Simulation summary

| Formula | Symmetry | Case | Functional | Remark | Result |
|---|---|---|---|---|---|
| the reaction CCHC(C)O* → CCHCO* + C* on Ru(10-15) | - | - | optB88-vdW//rev-vdW-DF2 | not checked against measurements | reaction energy for separately adsorbed reactants and products 0.19 eV |
| gaseous TiHCl3 | - | - | PBE0-D3(BJ) | - | total dipole moment 0.17 D; HOMO level -9.65 eV; computed HOMO-LUMO energy gap 6.21 eV; ZPVE 27.7 kJ mol⁻¹; standard absolute molar entropy, 298 K 336 J/(mol K); harmonic wavenumber of the strongest infrared band 573 1/cm |
| ZnInGaO₄ | R3m, No. 160 | oxygen vacancies, ordered configuration, O site (1 Ga, 3 Zn neighbors), charge state q = 0, isotropic average | HSE06 (partly with r²SCAN force constants) + T-matrix and Boltzmann transport | the same calculation in r2SCAN missed its lab check; the real, disordered material conducts heat much less well; a lower structure may have been missed; this charge state may not be the stable one | lattice thermal conductivity κL (300 K, 1e17 defects/cm³) 25.4 W/(m K); lattice thermal conductivity at 300 K for a defect concentration of 1 × 10¹⁸ cm⁻³ 25.3 W/(m K); phonon thermal conductivity at 300 K and a defect density of 1 × 10¹⁹ cm⁻³ 24.4 W/(m K); 300 K lattice thermal conductivity at a defect density of 1E20 cm-3 19.7 W/(m K); lattice thermal conductivity κL (300 K, 1e21 defects/cm³) 11.3 W/(m K) |
| Mo | Im-3m | in uniaxial strain normal to (110), lateral lattice held | DFT-PBEsol | - | true tensile stress at 18% strain 42.5 GPa |
| 3C-SiC | F4̄3m, No. 216 | Na on the Si site, RTA at 300 K, 1×10^20 uncharged defects per cm³, each with 3 unpaired electrons | PBEsol (partly with r²SCAN force constants) + T-matrix and Boltzmann transport | the same calculation in r2SCAN missed its lab check; leaves out scattering by the defect's spin or reorientation; may not be converged in the phonon mesh; the change in the bonds probably reaches beyond the atoms calculated; from a small supercell, whose images affect the defect strongly | vibrational frequency below which modes carry 50% of the phonon heat flux 2.5 THz; mean free path below which phonons carry 50% of the heat 1300 nm |
| porous organosilicate glass (SiCOH) with two methyl groups to three Si (modelled as Si27C18O45H54) | - | reaction Si-O + H2O → Si-OH + H-O of one molecule with one Si-O bond, at the bond with the lowest transition state found | r²SCAN on r²SCAN+rVV10 geometries | barely checked against measurements; the glass is a bond-switching model; probably about 0.2 eV too low, to judge by coupled cluster on molecules | barrier height from the molecule's lowest-energy configuration adjacent to the bond 1.41 eV |
| Cu | Fm3̄m, No. 225 | interstitial helium at a coherent (111) twin boundary | DFT-r2SCAN | not checked against measurements | minimum segregation energy over the fault sites (E_seg < 0 when bound) -0.036 eV |
| the gas-phase dissociative electron attachment e⁻ + Si2H5 → SiH3SiH⁻ + H | - | - | PBE0-D3(BJ)//ωB97X-D3(BJ) | not checked against measurements | 0 K thermochemical threshold energy 1.34 eV |
| dissociative electron capture by gaseous FeF₂(CO)₄ to give FeF(CO)₄⁻ and atomic fluorine | - | - | PBE0-D3(BJ)//ωB97X-D3(BJ) | not checked against measurements; the double hybrid and the other functionals disagree; a ground state's spin is unsure | 0 K thermochemical threshold energy 0.81 eV |
| otherwise H-passivated Si(001)-(2×1) surface | - | band of the symmetric Si-H stretch of SiH2 bonded to Ge and Si (one mode per cell) at the reacting site after the step Si2H6(g) → Si2H5* + H* (at the two atoms of one dimer (bare Si and bare Ge)), cell covering 2.4 square nanometres | r²SCAN+rVV10 | the product may have lower forms | bond length averaged over the stretching bonds 1.489 Å; Cartesian spring constant between the bonded atoms along the internuclear axis 16.3 eV/Å² |
| TiN(001)/a-ZrO₂/TiN(001) sandwich structure | - | interface-2 | DFT-r2SCAN | one small model of the interface; the same calculation in HSE06 failed its lab check on electron barriers | hole Schottky barrier height at the metal/oxide interface 3.39 eV |
| bilayer HfSe₂ (antiparallel, AbC AcB stacking) | - | biaxial strain of +4%, stacking sequence read from the bottom up, capital letters denote anions | optB86b-vdW | not checked against measurements | valence band edge Ev relative to the vacuum above the top surface -5.920 eV; E_CBM w.r.t. the vacuum above the top surface -5.046 eV |
| wurtzite InN | - | P on the N site, neutral charge state | HSE06 (partly with r²SCAN force constants) + T-matrix | not checked against measurements | frequency of resonant phonon scattering 2.3 THz |
| (111)-cut slab of r-phase (R3) HfO₂ with 5 cationic layers and vacuum on both sides | - | 5.1 × 5.1 × 5.1 Å cell setting, bare surfaces identified by the as-cleaved polarization direction | PBEsol on r²SCAN+rVV10 geometries | not checked against measurements | relative energy of the parent bulk polymorph, referenced to bulk monoclinic P21/c 192.5 meV per cation |
| C₂H₆* dissociation to C₂H₅* + H* at the (111) surface of rhodium | - | - | RPBE//rev-vdW-DF2 | not checked against measurements | reaction energy for separately adsorbed reactants and products 0.33 eV |
| SiCl adlayer on the Si-terminated Mo₅Si₃(110) surface | - | 1.01 nm² of surface per periodic cell | r²SCAN+rVV10//rev-vdW-DF2 | not checked against measurements | integral formation energy per adsorbate at 8.0 nm⁻² coverage, vs. SiH₄(g), HCl(g) and H₂(g) -1.29 eV; integral formation energy per adsorbate at 9.0 nm⁻² coverage, vs. SiH₄(g), HCl(g) and H₂(g) -1.13 eV |
| Ru6 adsorbed on single-layer 1T-HfS₂ | - | best structure from the search, no reaction with the substrate | HSE06+D3(BJ)//r²SCAN+rVV10 | the same calculation in r2SCAN+rVV10 missed its lab check; a much lower form may have been missed; a larger cell may hold a lower, longer shape; rests on an intact structure that is metastable against reacting with the surface; the flat form isn't level | splitting energy into 4-atom + 2-atom adsorbed clusters 0.02 eV |
| product complex of the gas-phase ligand exchange Pt(acac)2 + SiH2Cl2 → Pt(acac)Cl + SiH2ClOC(CH3)(CHC(CH3)(O)) | - | singlet; acac: acetylacetonate | PW6B95-D3(BJ)//ωB97X-D3(BJ) | not checked against measurements | enthalpy relative to the separated reactants at 298 K -34.2 kJ mol⁻¹ |
| the gas-phase ion-pair formation e⁻ + PO → P⁺ + O⁻ + e⁻ | - | - | PBE0-D3(BJ)//ωB97X-D3(BJ) | not checked against measurements | 0 K thermochemical threshold energy 15.10 eV |
| Ga(CH₃)₃ + SiF₂ → Ga(SiF₂CH₃)(CH₃)₂ (insertion, gas phase) | - | - | PW6B95-D3(BJ)//ωB97X-D3(BJ) | - | enthalpy of reaction at 298 K -156.7 kJ mol⁻¹ |
| pristine monolayer hexagonal BN (h-BN), free-standing, with a single silver atom on it | - | in its adsorbed configuration | r²SCAN+rVV10 | this method missed its lab check | distance from the sheet's mid-plane 2.72 Å |
| Nb | Im3̄m, No. 229 | freestanding [110]-oriented nanowire, 1.09 nm in diameter,, periodic cell containing 24 atoms | DFT-r2SCAN | - | proportion of bulk bonds up to 3.45 Å long missing from the unrelaxed as-cut structure 27 %; fraction of atoms with CN < CN_bulk in the ideal bulk-truncated structure 75 % |
| hydroxylated wurtzite ZnO(0001), with 5.6 bridging OH per nm² | - | surface Zn atom (bonded to 4 O, and to O of the adsorbate; 1.1 Å below the adsorbate-free surface's top heavy atom) beside the adsorbed product of the step OH* + CF3COOH → O2CCF3* + H2O, coverage 0.92 per nm² | r²SCAN ΔSCF on r²SCAN+rVV10 geometries | its lab check passed, but had no case like this; the slab has an unscreened polarization field; the slab's own field lowers the top's lines by roughly 0.2 eV against the substrate's; the product may have lower forms | ΔBE(Zn 2p3/2) vs. the substrate peak 0.48 eV; ΔBE_initial(Zn 2p3/2) vs. substrate peak 0.11 eV |
| gas-phase reaction As(SiH3)Cl2 → AsCl2 + SiH3 | - | - | a collision-limit estimate on CCSD(T)//PBE0-D3(BJ) | not checked against measurements | log10 of an upper bound on the high-pressure rate constant in s⁻¹ at 200 °C -8.0; log10 of an upper bound on the high-pressure rate constant in s⁻¹ at 300 °C -3.5; log10 of an upper bound on the high-pressure rate constant in s⁻¹ at 400 °C -0.3 |